Computed values

gas-phase reaction SbMe2(SMe) → SbMe2 + SMe by a collision-limit estimate on r2SCAN-D4//PBE0-D3(BJ) (remark: not checked against measurements) → log10 of an upper bound on the high-pressure rate constant in s⁻¹ (200 °C) -8.5, log10 of an upper bound on the high-pressure rate constant in s⁻¹ (300 °C) -3.9, log10 of an upper bound on the high-pressure rate constant in s⁻¹ (400 °C) -0.7
aqueous oxidation of the Si-Si bond of SiH-Si under the dimer of a nine-atom cage cut from Si(100) and capped with H (a cluster model of silicon) by H2O2, 3 further explicit waters, etchant at 1 mol/L, multistep oxidation by LC-ωPBE-D3(BJ)/SMD//B3LYP-D4 (remark: this method missed its lab check) → Gibbs energy barrier at 25 °C (largest rise from the reactants or any minimum reached first) 156.1 kJ/mol, log10 of the Eyring rate per bond in s⁻¹ (25 °C, 1 mol/L of etchant) -14.6